DFT results

BaMnAsF (space group P4/nmm, #129)
functional: DFT-r2SCAN
E$_{form}$: -2.22 eV/atom

AgVOF$_{4}$ (space group P2$_{1}$/c, #14), (1 0 0)-oriented surface, terminated by F (out of VF) over 2 F, V (out of VF) and AgO
functional: DFT-r2SCAN
occupied surface-state energy relative to the VBM: 0.17 eV
half the trace of the surface stress tensor (tensile positive): 0.4 N/m

lanthanum zirconium oxide (space group C2/m, #12)
functional: r2SCAN with HSE06 band edges
p-type doping limit above the VBM: 1.67 eV
E$_{C}$ − E$_{F}$ at the n-type dopability limit: 0.18 eV

AgIn$_{5}$S$_{8}$ (space group F$\bar{4}$3m, #216), antisite In on the Ag sublattice (InAg)
functional: r2SCAN with HSE06 band edges
remark: further charges may be stable; Its formation energy is below zero at every Fermi level, so either the crystal takes up this defect in bulk, or a competing phase that would limit it isn't listed
(+/2+) level relative to the valence band maximum: 0.90 eV
(+/2+) level's depth below the conduction band minimum: 0.05 eV
(0/+) level relative to the valence band maximum: 0.94 eV
(0/+) level's depth below the conduction band minimum: 0.01 eV

orthorhombic beryllium silicon nitride (space group Pna2$_{1}$, #33), Li incorporated on the Be sublattice (LiBe), in the growth that favours it most
functional: r2SCAN with HSE06 band edges
remark: further charges may be stable
defect formation energy of the 0 charge state for E$_{F}$ at the valence band edge: 2.61 eV
defect formation energy of the -1 charge state for E$_{F}$ at the valence band edge: 3.87 eV

anticotunnite dilithium oxide, (1 0 1)-oriented surface, terminated by Li$_{2}$O over Li
functional: DFT-r2SCAN
remark: The electron affinity lies outside the usual range, so it may be wrong
O surface-atom displacement along the outward normal, referenced to the slab center: 0.06 Å

LaPd$_{0.5}$Ni$_{0.5}$Ge$_{2}$ (space group Cmcm, #63), randomly mixed alloy
functional: DFT-r2SCAN
E$_{form}$: -0.85 eV/atom

ordered In$_{0.875}$Al$_{0.125}$As (space group F$\bar{4}$3m, #216), vacancy-mediated Al self-diffusion, ion charge: 3, path: the easiest
functional: r2SCAN+rVV10 on a learned potential's paths
diffusion barrier along a path using only the mobile ion's own lattice sites: 4.03 eV

ordered In$_{1.5}$Ga$_{0.5}$O$_{3}$ (space group Ia$\bar{3}$, #206), Si incorporated on the Ga sublattice (SiGa)
functional: r2SCAN with HSE06 band edges
remark: further charges may be stable
(0/+) level relative to the valence band maximum: 2.72 eV
(0/+) level's depth below the conduction band minimum: 0.02 eV

ScTi$_{2}$Sn (space group Cmcm, #63), (0 1 0)-oriented surface, terminated by Sc over Sn
functional: DFT-r2SCAN
Sc surface-atom displacement along the outward normal, referenced to the slab center: -0.15 Å

lanthanum zinc titanate (space group P2$_{1}$/c, #14), (0 0 1)-oriented surface, terminated by half a layer of La$_{2}$O$_{2}$ over 2 O, ZnTi, 2 O, La$_{2}$O$_{2}$ and 2 O
functional: DFT-r2SCAN
γ$_{surf}$: 1.68 J/m^2

m-hafnium(IV) oxide, Y incorporated on the Hf sublattice neighboring Zr incorporated on the Hf sublattice (YHf–ZrHf)
functional: DFT-r2SCAN
lowest energy found at a separation of 4.54 Å relative to the nearest-neighbor pair (charge state -1): 0.01 eV

strontium metaborate (space group Pbcn, #60), (1 0 2)-oriented surface, terminated by half a layer of O over half a layer of B$_{2}$O$_{2}$, half a layer of SrO$_{2}$, half a layer of B$_{2}$O$_{2}$, half a layer of O and Sr, from the bulk band edges
functional: DFT-HSE06
E$_{vac}$ − E$_{CBM}$: 1.02 eV

Tl$_{3}$B$_{3}$S$_{10}$ (space group P$\bar{1}$, #2), (1 1 2)-oriented surface, terminated by 2 S over 2 S and S, from the bulk band edges
functional: DFT-HSE06
E$_{vac}$ − E$_{CBM}$: 3.26 eV

Y$_{2}$Ru (space group I4/mmm, #139)
functional: r2SCAN+rVV10
exfoliation energy: 106.5 meV/Å^2
exfoliation energy per atom: 409 meV atom⁻¹
monolayer density of states at the Fermi level: 0.71 per eV per atom
work function W of the 2D sheet: 3.60 eV
monolayer thickness t (top to bottom atomic plane): 3.28 Å

rock-salt scandium(III) nitride (space group Fm$\bar{3}$m, #225), interstitial Li atom (Li$_\text{i}$), in the growth that favours it most
functional: r2SCAN with HSE06 band edges
defect formation energy of the +1 charge state for E$_{F}$ at the valence band edge: 1.56 eV
defect formation energy of the 0 charge state for E$_{F}$ at the valence band edge: 2.48 eV

Sr$_{4}$NiO$_{6}$ (space group R$\bar{3}$c, #167), (10$\bar{1}$1)-oriented surface, terminated by half a layer of Ni over O, from the bulk band edges
functional: r2SCAN+U
E$_{vac}$ − E$_{CBM}$: 3.50 eV

In4SnS4 (space group Pa-3), neutral S vacancy, site 8c at 0.42 0.42 0.42, S-rich
functional: r2SCAN+rVV10
E$_{f}$: 2.12 eV

β-K2SO4-type rubidium zinc bromide, (0 0 1)-oriented surface, terminated by Rb over 2 Br, from the bulk band edges
functional: r2SCAN+rVV10
ionization potential (IP): 6.20 eV

Mn$_{3}$SiO$_{4}$F$_{2}$ (space group Pnma, #62), (0 1 0)-oriented surface, terminated by Mn over F, from the bulk band edges
functional: r2SCAN+U
E$_{vac}$ − E$_{CBM}$: 2.16 eV

mullite-type Bi$_{2}$Ga$_{2}$Al$_{2}$O$_{9}$, (1 0 0)-oriented surface, terminated by Bi over Ga
functional: DFT-r2SCAN
Bi surface-atom displacement along the outward normal, referenced to the slab center: -0.08 Å

ZnTaO3F (space group P-1), self-trapped hole
functional: DFT-r2SCAN
trapping energy E$_{trap}$: 0.71 eV
level energy relative to the VBM (E − E$_{VBM}$): 2.14 eV
lattice distortion energy: 1.43 eV
activation energy for hopping: 0.31 eV

bixbyite In2O3 (space group Ia-3), Ge on In's site next to N on O's site
functional: DFT-r2SCAN
remark: the host may rearrange around Ge_In–N_O(+5); Ge_In–N_O(+5) may not be converged
E$_{bind}$ (Ge$_\text{In}^{•}$ + N$_\text{O}^{••••}$ → (Ge$_\text{In}$-N$_\text{O}$)$^{•••••}$, isolated defects minus complex): -1.05 eV

TbWC$_{2}$ (space group Pnma, #62), (0 0 1)-oriented surface, terminated by C over W
functional: DFT-r2SCAN
γ$_{surf}$: 1.81 J/m^2